Simulation summary

## Si(100)-(2×1) with the dangling bond of each dimer atom saturated by H, band of the bend of CH bonded to two C and Ru (mixed with the C-C stretch of CH bonded to two C and Ru; skeletal bend at CH bonded to two C and Ru; the highest in wavenumber of 6 such; 2 modes per cell) at the reacting site after the step Si-H* + RuCp2 → Si-Ru(C5H5)* + CpH, 1.2 nm² cell
r2SCAN+rVV10 results
remark: not checked against measurements; this method's intensities are noisy on Si and Ge, and weak ones by twofold or more; the product may have lower forms
infrared intensity (per cell, field normal to the surface): 0.2 km/mol

## OH-terminated amorphous SiO2 (4.1 OH nm⁻²), band of the O-H stretch of hydrogen-bonded OH bonded to Si (the 2nd highest in wavenumber of 3 such; one mode per cell) at the reacting site before the step O-H* + O-Hf(C5H5)(NMe2)2* → (O)2Hf(C5H5)(NMe2)* + HNMe2 (earlier: HfCp(NMe2)3 binds at O-H and loses NMe2 as HNMe2), 1.5 nm² cell
PBEsol results
remark: not checked against measurements; one small patch, and a learned potential made the glass; rough, from few k-points
infrared intensity (per cell, summed over both in-plane directions): 2400 km/mol